Cu3OF5 (No. 1) by DFT-r2SCAN => formation energy -1.5 eV per atom
Sc3SnN (No. 65) by DFT-r2SCAN => colour CIELAB (L*) 72, colour CIELAB (a*) -4, colour CIELAB (b*) 7, colour CIELAB (C*) 8
MnP4O11 (P-1) by r²SCAN+U => electrons per atom (filled shells, Mn 3d) 5.1, band centre from the valence band top (filled shells, Mn 3d) -1.81 eV, electrons per atom (filled shells, P 3p) 1.0, band centre from the valence band top (filled shells, P 3p) -7.36 eV, electrons per atom (filled shells, O 2p) 4.8, band centre from the valence band top (filled shells, O 2p) -4.79 eV
ErNiAl (P-62m) by DFT-r2SCAN => reflectance (450 nm) 53 %, reflectance (550 nm) 55 %, reflectance (633 nm) 50 %, reflectance (650 nm) 49 %
CsHf2(AsO4)3 (No. 167) by DFT-r2SCAN => quadrupole coupling size (Hf) 528 MHz, highest NQR line (Hf) 113 MHz, field gradient Vzz (As) -2.01 ×10²¹ V/m², field gradient's asymmetry (As) 0.23, quadrupole coupling size (As) 15.1 MHz, highest NQR line (As) 7.62 MHz
Ca3RhPd (Fmmm) by DFT-r2SCAN => absorption of a small sphere in water (400 to 700 nm) 25 μm²/μm³, absorption of a small sphere in water (700 to 1350 nm) 9.3 μm²/μm³
tetragonal chromium monoboride by DFT-r2SCAN => electrons per atom (filled shells, Cr 3d) 5.1, band centre from the Fermi level (filled shells, Cr 3d) -2.98 eV, electrons per atom (filled shells, B 2p) 2.5, band centre from the Fermi level (filled shells, B 2p) -5.45 eV
Mg4NiCu2 (No. 166) by DFT-r2SCAN => formation energy 0.0 eV per atom